* TiMo₂TaS₈ [P6̄m2], +1.6% uniaxial strain parallel to [11̄00]: r²SCAN+D3(BJ) near-Fermi-level density of states (DOS, window half-width ≈ 0.4 eV) 0.294 states/eV per atom, strain-induced change in total energy 2.506 meV atom⁻¹, σ (uniaxial, tension positive) 2.909 GPa
* La4Zn4Al3In [Pm], -0.75% uniaxial strain along [100]: r2SCAN meta-GGA near-Fermi-level density of states (DOS, window half-width ≈ 0.4 eV) 0.523 states/eV per atom, strain-induced change in total energy 0.341 meV atom⁻¹, σ (uniaxial, tension positive) -0.646 GPa
* IrCo6Ti5 [Cmmm], on the lattice of IrCo6Ni5: HSE06 hybrid DFT near-Fermi-level density of states (DOS, window half-width ≈ 0.4 eV) 0.606 states/eV per atom
* ZrV₃Co₄Ge₄ [Pm]: AM05 near-Fermi-level density of states (DOS, window half-width ≈ 0.4 eV) 0.893 states/eV per atom
* CuMoSe₄ [P1], P1 atomic arrangement with 67% mixed pairs: HSE06 hybrid DFT (remark: doubtful: a label or description may not fit the structure that was computed) near-Fermi-level density of states (DOS, window half-width ≈ 0.4 eV) 0.403 states/eV per atom
* TiTa₂NbS₈ [P2/m], +5.4% [100]/[001] shear strain: rVV10 near-Fermi-level density of states (DOS, window half-width ≈ 0.4 eV) 0.515 states/eV per atom, strain-induced change in total energy 2.961 meV atom⁻¹, shear stress σs 0.895 GPa
* TiNb2AlC2 [P63/mmc], on the lattice of HfNb2AlC2: DFT (PBEsol) near-Fermi-level density of states (DOS, window half-width ≈ 0.4 eV) 0.340 states/eV per atom
* W₃ZrS₆Te₂ [Imm2], +2% strain along [001], no Poisson relaxation: r²SCAN+D3(BJ) near-Fermi-level density of states (DOS, window half-width ≈ 0.4 eV) 0.366 states/eV per atom, strain-induced change in total energy 4.407 meV atom⁻¹, σ (uniaxial, tension positive) 3.385 GPa
* Y₆As₂SbBi₃ [C2/m]: SCAN near-Fermi-level density of states (DOS, window half-width ≈ 0.4 eV) 0.143 states/eV per atom
* FeSi₅ [I4/mcm], under biaxial strain of -3% in the (001) plane: MS-PBEl near-Fermi-level density of states (DOS, window half-width ≈ 0.4 eV) 0.482 states/eV per atom, strain-induced change in total energy 25.83 meV atom⁻¹, half-trace of the in-plane stress tensor (compression negative) -10.98 GPa
* Zr₂Nb₂Ta₄SiGe₃ [I4mm], +0.8% uniaxial strain parallel to [001]: DFT (PBEsol) near-Fermi-level density of states (DOS, window half-width ≈ 0.4 eV) 0.455 states/eV per atom, strain-induced change in total energy 1.094 meV atom⁻¹, σ (uniaxial, tension positive) 2.591 GPa
* Cu₂PbSeS₂ [Cc]: AM05 near-Fermi-level density of states (DOS, window half-width ≈ 0.4 eV) 0.570 states/eV per atom
* YBiS [P4/nmm]: rev-vdW-DF2 near-Fermi-level density of states (DOS, window half-width ≈ 0.4 eV) 0.130 states/eV per atom
* Ti₂Ni₁₂Si₇ [P3̄]: r2SCAN meta-GGA near-Fermi-level density of states (DOS, window half-width ≈ 0.4 eV) 0.556 states/eV per atom
* TaZrTi₂O₈ [P422]: mTASK near-Fermi-level density of states (DOS, window half-width ≈ 0.4 eV) 0.212 states/eV per atom, spin polarisation near the Fermi level 99.86 %, largest atomic spin magnetic moment 0.478 μB
* In₂SnGeGa₂Se₆ [Amm2]: DFT (PBEsol) near-Fermi-level density of states (DOS, window half-width ≈ 0.4 eV) 0.379 states/eV per atom
* Hf₆C₂B [P3̄1m], P3̄1m atomic arrangement with 67% mixed pairs: DFT (PBEsol) near-Fermi-level density of states (DOS, window half-width ≈ 0.4 eV) 0.730 states/eV per atom
* PdNi [Cmcm], antiferromagnetic order between adjacent (001) planes: r2SCAN meta-GGA near-Fermi-level density of states (DOS, window half-width ≈ 0.4 eV) 1.071 states/eV per atom, largest atomic spin magnetic moment 1.013 μB, energy with respect to the ferromagnetically initialized state 54.96 meV per Ni atom
* Pd₃TiTeSe₇ [Cm], lattice fixed to that of Pt₃TiTeSe₇: rev-vdW-DF2 near-Fermi-level density of states (DOS, window half-width ≈ 0.4 eV) 0.406 states/eV per atom
* Ni₇PtSn₈ [P3̄m1], -2.25% uniaxial strain parallel to [11̄00]: optB88-vdW near-Fermi-level density of states (DOS, window half-width ≈ 0.4 eV) 0.458 states/eV per atom
* Ag₃Ge [Pm3̄m]: HSE06 hybrid DFT near-Fermi-level density of states (DOS, window half-width ≈ 0.4 eV) 0.273 states/eV per atom
* Mg₅Zn [Pmma]: DFT-LDA near-Fermi-level density of states (DOS, window half-width ≈ 0.4 eV) 0.371 states/eV per atom
* Pd₂AuMg [P4₂/mmc], +1.5% uniaxial strain parallel to [110]: SCAN near-Fermi-level density of states (DOS, window half-width ≈ 0.4 eV) 0.291 states/eV per atom
* W₃GaC₂ [P6₃/mmc], at p = 12 GPa: AM05 near-Fermi-level density of states (DOS, window half-width ≈ 0.4 eV) 0.579 states/eV per atom